We ran HSE06 ΔSCF on r2SCAN+rVV10 geometries on a surface Ga atom (bonded to 5 O, and to N of the adsorbate; 1.7 Å below the adsorbate-free surface's top heavy atom) beside the adsorbed product of the step O-H* + Hf(NMe2)4 → O-Hf(NMe2)3* + HNMe2 on hydroxyl-covered β-Ga2O3(010) slab with 5.8 terminal and 5.8 bridging OH per nm² of surface (at a coverage of 0.73/nm²) (remark: its lab check passed, but had no case like this; its calibration, in a metal, may not carry over; the product may have lower forms) and found that its Ga 2p3/2 core-electron binding energy (CEBE) from the adsorbate-free substrate's vacuum level on a scale anchored to one measured line is 1122.26 eV.
We ran r2SCAN+rVV10 on BuPO3H2 adsorbed on Mo(110), with half a layer of O in threefold hollows (2×1) (coverage 0.55 per nm², intact) (remark: at best metastable, as a reacted form is lower in r2SCAN+rVV10) and found that its q_ads (Bader, net) is 0.07 e and its work function change upon adsorption is -0.71 eV.
We ran r2SCAN+rVV10 on rescaled rev-vdW-DF2 geometries on the W_Al point defect in the uppermost plane of the Al-terminated (110) facet of γ-TiAl (Miller indices refer to the four-atom cell) (remark: the same calculation in rev-vdW-DF2 missed its lab check on pure metals; the slab may have a lower magnetic state) and found that its ΔE_sub (W from W(s), Al to Al(s)) is 2.23 eV and its energy of segregation from the corresponding site 5.5 Å deep to this site (negative if favorable) is 1.13 eV.
When the gas-phase reaction Hf(MeCp)2Me(OMe) + NH3 → Hf(MeCp)2Me(NH2) + MeOH is calculated with r2SCAN-D4//PBE0-D3(BJ) (remark: not checked against measurements), the ΔH(298 K) of reaction is 64.7 kJ/mol.
When the reaction [C5H5N]* + Ru(PhEt)(Et-chd) → [C5H5N]Ru(PhEt)* + Et-chd (Ru(PhEt)(Et-chd) = (1-ethyl-1,4-cyclohexadiene)(ethylbenzene)ruthenium) at a full inhibitor layer of pyridine (bound by pyridine → pyridine*; 2.5 per nm²) on bare Ru(0001) slab (A = 1.57 nm², P = 10 Pa) is calculated with transition-state theory on rev-vdW-DF2//r2SCAN+rVV10 (remark: not checked against measurements; from a constrained structure, not a true saddle; with estimated vibrations), the Arrhenius activation energy for reaction from the adsorbed state (250 °C) is 2.06 eV, the log10 of the rate constant from the adsorbed state in s⁻¹ at 250 °C is -4.8 and the log10 of the probability of reaction per gas-surface collision at 250 °C is -16.2.
When an O atom (bonded to 3 In and 1 Ga; 2.96 Å from the defect) at interstitial H (charge +1; as a hydroxyl; nearest metals In at 2.7 Å, In at 2.7 Å, In at 2.9 Å, Ga at 2.9 Å and In at 3.0 Å) in In-Ga-O in the amorphous phase (In:Ga at. ratio 1:1) is calculated with HSE06 on r2SCAN geometries (remark: such values missed their lab check; a learned potential made the glass), the C_Q(¹⁷O) is 1.61 MHz.
We ran r2SCAN+rVV10 on the etch step (*O)SiF3 + CF4(g) → *OCF3 + SiF4(g) (CF4 breaking the last Si-O back bond; once the site has reacted with 2 HF) on (101)-oriented SiO2 in the alpha-cristobalite phase with 4.9 surface F atoms per nm² (1.63 nm² supercell) and found that its ΔZPE‡ (relative to the adsorbed state) is -0.01 eV, its ZPE(TS) − ZPE(separated reactants) is 0.01 eV, its vibrational zero-point correction to ΔE_ads of the unreacted molecule is 0.02 eV and its zero-point vibrational energy (ZPVE) correction to the reaction energy, with reactants and products at infinite separation is -0.01 eV.
We ran r2SCAN+rVV10 on Y-doped polar orthorhombic Hf0.5Zr0.5O2 (Pca2₁) with Y on 6.25% of cation sites and charge-compensating vacancies on 1.56% of O sites ((001) layer strained biaxially by -2%, random alloy modelled by a single Hf15Zr15Y2O63 SQS, no domain walls, long axis as 1 and polarization direction as 3, fluorite taken as the nonpolar reference) (remark: not checked against measurements) and found that its 33 component of the piezoelectric stress tensor e is -0.91 C m⁻², its 31 component of the piezoelectric stress tensor e is -0.58 C m⁻², its 32 component of the piezoelectric stress tensor e is -1.70 C m⁻², its 15 component of the piezoelectric stress tensor e is 0.01 C m⁻² and its 24 component of the piezoelectric stress tensor e is 0.78 C m⁻².
We ran r2SCAN with half a core hole on an O atom (neighbours Zn at 1.95 Å (which has 4 O), Zn at 1.97 Å (3 O), Zn at 2.00 Å (4 O), In at 2.30 Å (5 O); 1.88 Å from the defect) at an O vacancy (charge +2; the missing O was bonded to 1 In and 3 Zn; nearest metals In at 2.0 Å, Zn at 2.4 Å, Zn at 2.4 Å, Zn at 2.5 Å and Zn at 3.1 Å) in amorphous indium gallium zinc oxide with an atomic ratio of In:Ga:Zn = 1:1:4 (remark: such values missed their lab check; a learned potential made the glass) and found that its O K-edge absorption onset shift relative to the same atom without the defect is -0.37 eV and its O K-edge absorption centroid shift relative to the same atom without the defect is -0.15 eV.
We ran DFT-r2SCAN on an O atom (bonded to 3 Ga and 1 Zn; to 2 Ga and 1 Zn without the defect; 3.50 Å from the defect) at an O vacancy holding two H (charge 0; as two H on metals; the missing O was bonded to 2 Ga and 2 Zn; nearest metals Ga at 1.9 Å, Zn at 2.3 Å, Zn at 2.7 Å, Zn at 3.0 Å and Ga at 3.0 Å) in Ga-Zn-O in the amorphous phase (Ga:Zn at. ratio 1:1) (remark: such values missed their lab check; a learned potential made the glass) and found that its C_Q(¹⁷O) is -4.17 MHz and its quadrupole asymmetry parameter η is 0.24.
We ran ωB97M-V//ωB97X-D3(BJ) on dissociative electron capture by Ta(NH2)3 in the gas phase giving Ta(NH2)2 + NH2⁻ (remark: not checked against measurements) and found that its reaction threshold energy from thermochemistry at 0 K is 3.60 eV.
We ran ωB97X-D3(BJ) on gaseous AlHPh⁺ (singlet, cation of: hydrido(phenyl)aluminium) and found that its net atomic charge of aluminum in the Hirshfeld scheme is 0.94 e, its Hirshfeld charge on the terminal H atom bonded to the central Al is -0.06 e and its Hirshfeld charge on the phenyl ligand is 0.12 e.